Computed values

CH2C(CH2)O adsorbed on Pt(111)
functional: r2SCAN+rVV10//rev-vdW-DF2
remark: the same calculation in rev-vdW-DF2 missed its lab check
formation energy (gas-phase references: CH4, H2O, H2): 2.70 eV

an interstitial N2 molecule in amorphous Ga2O3, at a site beside a void where it rests at charge 0 as an N2 molecule, with N bonded to no metal, and N bonded to no metal, Fermi level at the conduction band minimum, against N2 gas
functional: HISS
remark: a learned potential made the glass; not checked against measurements; without dispersion; one site in one model
E^f (q = 0): 0.58 eV